Calculated properties

Compound & System & Theory & Remark & Orientationally averaged ε∞ \\
\hline
tetragonal HfO2 (P42/nmc) whose cation sites are 3.12% Al and 3.12% Y and whose O sites are 1.56% vacant for charge compensation & relaxed lattice parameters and positions (zero stress), one Hf30AlYO63 SQS, no configurational averaging & LDA & not checked against measurements; the tetragonal cell is distorted, and is tetragonal only on average & 5.06 \\
ZrO2 (polar orthorhombic, No. 29) doped with Y and Mo on 6.25% and 3.12% of the cation sites respectively & relaxed lattice parameters and positions (zero stress), one Zr29Y2MoO64 SQS, no configurational averaging & r2SCAN+rVV10 & not checked against measurements & 5.11 \\
N/Cl anion-codoped Pca21 ZrO2, N on 1.56% and Cl on 1.56% of the anion sublattice & fully relaxed Zr32O62NCl supercell & r2SCAN+rVV10 & not checked against measurements & 5.14 \\
polar orthorhombic (Pca21) ZrO2 with Ba on 6.25% of the cation sites and Nb on 12.5% of the cation sites & stress-free, one quasi-random Zr26Nb4Ba2O64 cell & r2SCAN+rVV10 & not checked against measurements & 5.24 \\
La-W co-doped m-Hf0.5Zr0.5O2 (P21/c), 6.25 cat% La and 3.12 cat% W & relaxed lattice parameters and positions (zero stress), one Zr15Hf14La2WO64 SQS, no configurational averaging & GGA-PBEsol & not checked against measurements & 5.21 \\
Hf0.5Zr0.5O2 (polar orthorhombic, No. 29) doped with Y and Mo on 12.5% and 6.25% of the cation sites respectively & relaxed lattice parameters and positions (zero stress), one Hf13Zr13Y4Mo2O64 SQS, no configurational averaging & LDA & not checked against measurements & 5.48 \\
tetragonal (P42/nmc) HfO2 with Si on 3.12% of the cation sites and Ce on 3.12% of the cation sites & stress-free, one quasi-random Hf30SiCeO64 cell & GGA-PBEsol & not checked against measurements; the tetragonal cell is distorted, and is tetragonal only on average & 5.16 \\